formula & case & functional & remark & result \\
\hline
AlH3Br adsorbed on W(110) & - & rev-vdW-DF2 & - & shortest interfacial Al–W bond, adsorbate Al to surface W 2.70 Å; shortest interfacial H–W bond, adsorbate H to surface W 1.81 Å; intra-adsorbate Al–Br bond length 2.27 Å; longest Al-H bond length in the adsorbate 1.84 Å \\
AlMe3 adsorbed on bare WC(0001), ending in W & intact molecule, surface coverage 1.14 nm^-2 & vdW-DF2 & at best metastable, as a reacted form is lower in r2SCAN+rVV10 & closest bonding distance of adsorbate Al to surface W 2.83 Å \\